Simulation summary

Within r²SCAN+rVV10, a (100)-oriented surface of KGa3Ge in I4mm, no. 107 is found to have a surface energy of 0.68 J/m^2. Within the study of a defect (r²SCAN+rVV10, against HSE06's band edges), Sn on As's site in alacranite (As8S9) in P2/c is found to have a defect formation energy (DFE) with EF at the center of the band gap, under defect-favoring growth conditions of 1.27 eV. BaSrGaTaO6 in F-43m, no. 216 was studied in DFT-r2SCAN, where its computed lowest direct bandgap equals 4.48 eV. A (001)-oriented surface of YPd5Se in P4/mmm, no. 123 was studied in DFT-r2SCAN, where its H adsorption energy (r2SCAN) equals -0.57 eV, its *CO adsorption energy ΔE from r2SCAN equals -1.253 eV and its ΔE(H*) − ΔE(CO*) computed with r2SCAN equals 0.68 eV. Within DFT-PBEsol, the (110) surface of Ti4Hg2N in Fd-3m is found to have a surface energy of 1.55 J/m^2. Within r²SCAN+U, In11TiW12O48 in Cmmm is found to have a shear modulus of 92 GPa and an elastic modulus of 241 GPa. The (103) surface of SrPd2Zn2 in I4/mmm was studied in the study of adsorption in HSE06 (starting from r²SCAN's structures), where its H adsorption energy (HSE06) equals -0.496 eV, its energy of adsorption of CO from the Heyd–Scuseria–Ernzerhof (HSE06) functional equals -1.04 eV and its HSE06 adsorption energy difference E_ads(H) − E_ads(CO) equals 0.55 eV. Within DFT-r2SCAN, Nb4ZnC3 in P63/mmc, no. 194 is found to have a formation energy from the elements of -0.58 eV per atom. The (100) surface of SnGeO4 in I41md was studied in DFT-r2SCAN, where its surface energy equals 1.09 J/m^2. V3O7(OH) in P21/m, no. 11 (scheme: MBD-FI, parts: layers) was studied in HSE06+TS (on r²SCAN+rVV10's structures), where its HSE06 exfoliation energy E_exf with TS dispersion correction equals 33.33 meV Å⁻². Within DFT-r2SCAN, a (112)-oriented surface of Tc2Ge in I4/mmm, no. 139 is found to have a workfunction of 4.50 eV. CaPr2Te4 in P2/m, no. 10 was studied in r²SCAN+rVV10 (remark: 4f levels left out), where its computed band-gap energy equals 0.75 eV.